PET-OMat-S (machine-learned potential) run on InAl2P2Sb in Cm finished: formation energy from the elements = -0.34 eV per atom